{"formula": "the gas-phase dissociative ionization e⁻ + SeCl(SMe) → SeCl + SMe⁺ (rearranged) + 2 e⁻", "xc": "B2GP-PLYP-D3(BJ)//ωB97X-D3(BJ)", "remark": "not checked against measurements", "thermochemical onset at 0 K [eV]": 10.31}
{"formula": "borophosphosilicate glass with three B and two P to 14 Si (modelled as Si28B6P4O75)", "case": "reaction P-O + H2S → P-SH + H-O of one molecule with one P-O bond, at one 1.59 Å bond picked as typical, with the attacked P bonded to 4 O, and the leaving O to 1 P and 1 Si at an angle of 129° to the bond, at the transition state", "xc": "r2SCAN+rVV10", "remark": "the glass is a bond-switching model; other bonds change too; the highest of 2 saddles; a higher saddle may lie on the way", "Bader charge on P at the site of attack [e]": 3.44, "Bader charge of the leaving oxygen [e]": -1.53, "net atomic charge of the molecule's S from Bader analysis [e]": -0.44, "net Bader charge on the transferring H [e]": 0.68}
{"formula": "monoclinic zirconium dioxide", "sg": "P2₁/c", "case": "chlorine-on-oxygen substitution neighboring a strontium-on-zirconium substitution, lowest-energy structure taken separately for each charge", "xc": "HSE06", "remark": "not checked against measurements", "formation enthalpy change ΔH_f of the defect (q = -1, E_F = E_VBM) at -1.5% hydrostatic volumetric strain [meV]": 291, "formation enthalpy change ΔH_f of the defect (q = -1, E_F = E_VBM) at +1.5% hydrostatic volumetric strain [meV]": -316, "E_form(ε_biax = -2%) − E_form(ε_biax = 0), (001) plane, q = -1, E_F = E_V [meV]": 1126, "E_form(ε_biax = +2%) − E_form(ε_biax = 0), (001) plane, q = -1, E_F = E_V [meV]": -967, "ΔE_f (q = -1, E_F = E_VBM) at -1% strain under uniaxial stress along [100] [meV]": 109, "ΔE_f (q = -1, E_F = E_VBM) at +1% strain under uniaxial stress along [100] [meV]": -122}
{"formula": "near-interface H_i at the GaN(0001)/pseudomorphic Al₀.₅Ga₀.₅N interface", "case": "6.3 Å into the Al0.5Ga0.5N from interface 1, the Ga face, (0001), of GaN against Al0.5Ga0.5N, bonded to 1 Ga + 1 N at charge +1, bonded to 2 Al + 1 Ga at charge -1, Fermi level at the VBM of GaN, against H2 molecules", "xc": "HISS", "remark": "one site in one model; the H stays a proton, with its electrons on the stack's own atoms; not checked against measurements", "ΔE_f, charge state 0 [eV]": 2.98}
{"formula": "interstitial H near the interface of ZrO2/SiO2 on Si(001)", "case": "4.9 Å into the amorphous ZrO2 from interface 2, the first interface of SiO2 with ZrO2, bonded to 1 O at charge +1, bonded to 3 Zr at charge -1", "xc": "TASK", "remark": "one site in one model; one charge is only metastable; the same calculation in HSE06 missed its lab check", "(+1/-1) charge transition level above the Si VBM [eV]": -0.07}
{"formula": "β-Ga2O3", "sg": "C2/m", "case": "Ca on Ga's site next to F on O's site, charge 0, on the O site with 3 Ga at 1.84 to 1.94 Å and the Ga site with 6 O at 1.94 to 2.07 Å, atom: Ca with 5 O at 2.15 to 2.31 Å and 1 F at 2.25 Å, part of the defect", "xc": "r2SCAN ΔSCF", "remark": "such values missed their lab check, which had only other elements", "Ca 2p core-level binding energy shift relative to substitutional Ca on the Ga site in charge state -1 [eV]": 0.86, "initial-state contribution to the Ca 2p core-level shift relative to substitutional Ca on the Ga site in charge state -1 [eV]": 0.81, "final-state screening term in ΔE_B(Ca 2p) relative to Ca_Ga(q = -1) [eV]": 0.05}
{"formula": "Ti-O bond-breaking step in the wet etch of Ti(OSiH₃)₂(OH)-OSiH₃ (cluster model of Ti silicate) by aqueous HF with H₃O⁺", "case": "microsolvated by 3 additional H2O, c(preassociated etchant) = 1 mol/L, entering ligand first adds to the metal center", "xc": "r2SCAN-D4/SMD//B3LYP-D4", "remark": "this method missed its lab check; the change with temperature is unreliable; the metal has fewer neighbors than in many solids, so may react far more easily than its film; the metal may hold too few waters; ωB97M-V's barriers on metals are below measured ones; forms with a further bridge, which can be much lower, were left out", "log₁₀(k_TST/s⁻¹) per bond (80 °C, [preassociated etchant] = 1 M)": 8.2}
{"formula": "reaction Ir(EtCp)(chd)(g) + 39/2 O3(g) → Ir(s) + C6H6(g) + 7 CO2(g) + 39/2 O2(g) + 11/2 H2O(g)", "case": "chd: 1,3-cyclohexadiene", "xc": "ωB97M(2) with measured sublimation enthalpies", "remark": "the same calculation in ωB97M-V missed its lab check", "heat of reaction at 298 K (ΔH) [eV]": -78.05}
{"formula": "4H-silicon carbide", "sg": "P6₃mc", "case": "magnesium-on-silicon substitution neighboring a scandium-on-silicon substitution, 4H polytype, q = -1, S = 1, h and k sites of the Si sublattice, near-C1 symmetry", "xc": "DD-PBE0 on HSE06 geometries", "remark": "the ground state is unsure", "net unpaired spin on all carbon atoms combined [electrons]": 1.78, "net unpaired spin on all magnesium atoms combined [electrons]": 0.07, "net unpaired spin on all scandium atoms combined [electrons]": 0.08, "net unpaired spin on all silicon atoms combined [electrons]": 0.07}
{"formula": "HCl* dissociation to Cl* + H* on Si-precovered (10.4 nm⁻²) Si-terminated NiSi₂(111)", "case": "supercell area of 1.15 nm²", "xc": "r2SCAN+rVV10//rev-vdW-DF2", "remark": "the same calculation in rev-vdW-DF2 missed its lab check on clean surfaces' barriers", "reaction barrier measured from the adsorbed reactant [eV]": 0.09, "reverse activation energy relative to the separately adsorbed products [eV]": 1.94, "E_TS relative to the gas-phase reactant [eV]": -0.33, "change in transition-state energy from the clean surface, with both energies relative to the gas [eV]": -0.40}
{"formula": "wurtzite GaN", "sg": "P63mc", "case": "In on Ga's site next to a vacancy of Ga, net spin 1 μB at charge -2 and 0 μB at charge -3", "xc": "DD-r2SCAN", "remark": "such values missed their lab check", "full width at half maximum of the emission band at 0 K for hole capture at charge -3 [eV]": 0.37}
{"formula": "α-cristobalite SiO₂(101) with a single-silanol density of 4.9 nm⁻²", "case": "band of the antisymmetric C-H stretch of CH2 bonded to C and O (the higher in wavenumber of 2 such; one mode per cell) at the reacting site after the step O-HfCl3* + glycol → O-HfCl2(OCH2CH2OH)* + HCl (earlier: HfCl4 binds at O-H and loses Cl as HCl), 1.6 nm² surface cell", "xc": "rev-vdW-DF2", "remark": "not checked against measurements; the product may have lower forms", "integrated IR absorption intensity per cell, polarised along the surface normal [km/mol]": 0.1}
{"formula": "the reaction Pt(CH2CHCH2)2(g) + 1/2 O2(g) → Pt(s) + 2 CH2CCH2(g) + H2O(g)", "xc": "ωB97M(2) with measured sublimation enthalpies", "remark": "the same calculation in ωB97M-V missed its lab check", "heat of reaction at 298 K (ΔH) [eV]": -0.65}
{"formula": "an N vacancy near the interface of Si3N4 on Si(111)", "case": "5.4 Å into the amorphous Si3N4 from interface 1, at a site bonded to 3 Si", "xc": "r2SCAN", "remark": "one site in one model; shallow levels aren't counted; the defect moves or rebonds away from this site", "thermodynamically stable charge state with the Fermi level at the Si valence band maximum [e]": 1, "stable charge state at the Si CBM [e]": -1}
{"formula": "germanium dangling bond back-bonded to three germanium atoms near the interface of GeO₂ with Ge(001)", "case": "1.5 Å into the Ge from interface 2, total charge 0, reaction: Ge-H + H′2 → Ge-H′ + HH′", "xc": "HISS", "remark": "one path at one site in one model; more than one step, with one saddle converged; not checked against measurements", "forward barrier height [eV]": 2.20, "E_a,rev [eV]": 2.20}
{"formula": "OH-treated Ga dangling bond (N3 back-bonded) near the SiO₂/GaN interface on the polar faces", "case": "at a depth of 0.7 Å in GaN, measured from interface 1 between its Ga face (0001) and SiO₂", "xc": "r2SCAN", "remark": "one site in one model; the passivant also bonds to other atoms; its depth differs with its charge; this method missed its lab check", "bond length O-H (q = 0) [Å]": 0.968, "harmonic O-H bond-stretching frequency, q = 0 [cm⁻¹]": 3726, "anharmonic ν(O-H), q = 0 [cm⁻¹]": 3552, "harmonic ω(O-D) at charge state 0 [cm⁻¹]": 2713, "anharmonically corrected O-D stretch wavenumber for charge state 0 [cm⁻¹]": 2620}
{"formula": "dissociation of adsorbed CH₃CH₂I into adsorbed CH₃CHI and H on Br-precovered Mo(110) (5.3 Br atoms per nm²)", "case": "supercell area of 1.12 nm²", "xc": "RPBE//rev-vdW-DF2", "remark": "the layer rearranges into a higher form than its reference, and a lower one may exist; the path may rise further; only an estimate, as no saddle converged; further bonds break past the saddle; the reactant is unbound in this method, so this means little; the top lies below the separated reactants or products", "reaction barrier measured from the adsorbed reactant [eV]": 0.36}
{"formula": "diamond cubic silicon", "sg": "Fd-3m", "case": "substitutional arsenic atom neighboring interstitial chlorine, total spin moment of 0 μB in the +2 charge state and 1 μB in the +1 charge state", "xc": "DD-r2SCAN + one-dimensional multiphonon theory with HSE06 coupling", "remark": "one charge is never the lowest (negative U); the pair isn't bound at some charges; from an extrapolated curve; such values missed their lab check badly, and real capture can be far faster", "direct MPE hole capture cross section at 300 K (initial charge +1) [cm²]": 3.7e-18}
{"formula": "amorphous SiO₂ layer between (001)-oriented TaN electrodes with an additional 4.0 oxygen atoms per square nanometre", "case": "Ta atom (bonded to 2 O at 1.93 to 2.30 Å and 4 N at 2.13 to 2.31 Å; bonded to the added O; in the electrode's outer plane) at O on N's site (in the electrode's outer plane) in a stack", "xc": "LAK ΔSCF on r2SCAN geometries", "remark": "atoms' shifts narrowly missed their lab check; one small model of the interface", "Ta 4f binding energy relative to gas-phase TaF₅ (solid referenced to the Fermi level, gas to the vacuum level) [eV]": -11.05, "Ta 4f core-level shift (CLS) referenced to the mean binding energy within the electrode in the absence of the defect [eV]": 0.68}
{"formula": "amorphous In-Ga oxide (In:Ga = 1:1)", "case": "Ga atom (bonded to 4 O at 1.80 to 1.90 Å), defect-free, quenched sample 6", "xc": "HSE06 on r2SCAN geometries", "remark": "such values missed their lab check; a learned potential made the glass", "⁷¹Ga C_Q [MHz]": -24.6}
{"formula": "SiH₂Cl₂/InAs(110), clean surface", "case": "adsorbed as the whole molecule, 0.64 per square nanometre", "xc": "ωB97M-V//r2SCAN+rVV10", "remark": "the same calculation in r2SCAN+rVV10 missed its lab check; at best metastable, as a reacted form is lower in r2SCAN+rVV10", "adsorption energy (negative if bound) [eV]": -0.63}
{"formula": "initially bare β-Si3N4(10-10), then modified (2 N replaced by 3 O: 3.0 per nm²)", "case": "recoil ejection of SiO3 from the surface, kick along the outward normal to the group SiO3 as a whole with ligands that it shared with its neighbours, which has 1 Si-N and 3 O-Si bonds to the surface and whose Si lies 1.04 Å below the highest atom, 1.32 nm² cell at 0 K", "xc": "r2SCAN", "d(Si–N) for the bond to the surface before the kick [Å]": 1.74, "mean oxygen-silicon bond length to the surface before the kick [Å]": 1.68, "mean Si-O bond length within the group before the kick [Å]": 1.68, "initial net Bader charge of the group [e]": -1.65, "pre-recoil Bader charge Q_B of the Si that receives the kick [e]": 3.16, "mean Bader charge ⟨q_N⟩ of its bonding partners before the recoil [e]": -2.28}
{"formula": "gas-phase conversion of BBr₃ to BBr₂OCH(CH₃)₂ via protonolysis by CH₃CH(CH₃)OH with release of HBr", "xc": "ωB97M-V//ωB97X-D3(BJ)", "transmission coefficient κ (Eckart tunneling, highest TS, 100 °C)": 1, "transmission coefficient κ (Eckart tunneling, highest TS, 200 °C)": 1, "transmission coefficient κ (Eckart tunneling, highest TS, 300 °C)": 1, "transmission coefficient κ (Eckart tunneling, highest TS, 400 °C)": 1}
{"formula": "HfB₂ (hafnium diboride)", "sg": "P6/mmm", "case": "interstitial fluorine diffusion, fast-diffusion direction, which lies in the (001) plane, HF/H₂ atmosphere at 1 bar per gas, dilute-limit model excluding compound formation", "xc": "PBEsol + harmonic transition-state theory on rescaled r2SCAN geometries and vibrations", "remark": "not checked against measurements", "log₁₀ of the permeability Φ (atoms m⁻¹ s⁻¹) at 100 °C": -82.7, "log₁₀ of the permeability Φ (atoms m⁻¹ s⁻¹) at 400 °C": -38.0, "log₁₀ of the permeability Φ (atoms m⁻¹ s⁻¹) at 800 °C": -17.1}
{"formula": "clean (111)-oriented Cu₂O surface", "case": "C atom (in CH3; bonded to 3 H, and to O of the surface) of reacted GaMe3 (split into C2H6Ga (on O) and CH3O (with O from the slab, with no bond to the surface)), coverage = 0.81/nm2", "xc": "HSE06 ΔSCF on r2SCAN+rVV10 geometries", "remark": "its lab check passed, but had no case like this; another termination may be more stable; the surface is metastable, as it has a lower form; includes a rearrangement of the slab; other products may be lower; less sure, as electrons probably drifted into a level that the hole pulls down", "C 1s BE (vs. E_vac of the adsorbate-free surface, one-point calibration to experiment) [eV]": 291.15}
{"formula": "α-Ga₂O₃ (R-3c) doped with Hf on 6.25% of the Ga sites (2.6×10²¹ cm⁻³)", "case": "neutral dopants in a periodic supercell, undoped r2SCAN lattice parameters, without SOC", "xc": "HSE06 on r2SCAN geometries", "remark": "this method missed its lab check", "optical effective mass m*_opt from rigidly filling the undoped host's conduction band with as many electrons [m0]": 0.513, "unscreened plasma energy of the undoped host in the rigid-band approximation at the same electron concentration [eV]": 2.64}
{"formula": "second transition state for Ge–O bond cleavage in the GeO₂ cluster model Ge(OGeH₃)(OH)₂-OGeH₃ by HF and H₃O⁺ in aqueous solution", "case": "3 further explicit waters, etchant at 1 mol/L, its parts already together, associative path; at this point: Ge-O breaks", "xc": "B3LYP-D4/C-PCM", "Ge-O bond distance (bond to the leaving group) [Å]": 2.947, "absolute value of the imaginary frequency [cm⁻¹]": 31}
{"formula": "amorphous Ga-Zn oxide (Ga:Zn = 1:2)", "case": "O atom (bonded to 1 Ga and 3 Zn at 1.86 to 2.11 Å), defect-free, quenched sample 5", "xc": "HSE06 on r2SCAN geometries", "remark": "such values missed their lab check; a learned potential made the glass; the sign means little, as η is near 1", "¹⁷O quadrupolar coupling constant C_Q [MHz]": -2.33}
{"formula": "Si vacancy with added H near the interface of Si₂N₂O on Si(001)", "case": "3.5 angstroms inside the silicon from interface 1", "xc": "HISS", "remark": "one site in one model; a broken-symmetry spin state; not checked against measurements", "binding energy E_b referenced to an isolated H atom, positive for a bound state, with the defect charge unchanged at +1 [eV]": 3.32, "binding energy E_b referenced to an isolated H atom, positive for a bound state, with the defect charge unchanged at 0 [eV]": 3.38, "binding energy E_b with respect to a free H atom (E_F at the Si VBM, E_b > 0 if bound) [eV]": 3.32, "BE relative to gas-phase atomic H (E_F = (E_C + E_V)/2 of Si, positive = favorable binding) [eV]": 3.38}
{"formula": "oxygen vacancy in amorphous InGaZnO₄ (cooling rate 270 K/ps)", "case": "number of atoms: 168, sample index: 8", "xc": "r2SCAN + transition-state theory", "remark": "a learned potential made the glass; not checked against measurements; corrected for the glass's own relaxation", "lg(D / cm² s⁻¹) at 100 °C, Fermi level at E_C, with trapping at charge 0": -16.7, "lg(D / cm² s⁻¹) at 200 °C, Fermi level at E_C, with trapping at charge 0": -13.4, "lg(D / cm² s⁻¹) at 300 °C, Fermi level at E_C, with trapping at charge 0": -11.4, "lg(D / cm² s⁻¹) at 400 °C, Fermi level at E_C, with trapping at charge 0": -10.0}
{"formula": "HfSiO4", "sg": "I41/amd", "case": "La on Hf's site next to La on Hf's site, charge 0, spin 1, about C1 symmetry, nucleus: Hf with 8 O at 2.03 to 2.30 Å, 2.09 Å from the atom with the most spin", "xc": "PBEsol on HSE06 geometries", "remark": "the defect's images may have set the spin's place", "N↑ − N↓ in the atom's Voronoi cell [electrons]": -0.008}
{"formula": "antiferrodistortive STO", "case": "cobalt-on-titanium substitution, charge +1, spin 1, about C1 symmetry, nucleus: O with 1 Co at 1.75 Å, 1 Ti at 2.27 Å and 4 Sr at 2.66 to 2.83 Å, 1.75 Å from the atom with the most spin", "xc": "r2SCAN on HSE06 geometries", "remark": "a lower, rearranged state exists; some of the distortion may be the host's own", "¹⁷O quadrupole coupling constant [MHz]": -4.41, "N↑ − N↓ in the atom's Voronoi cell [electrons]": 0.339}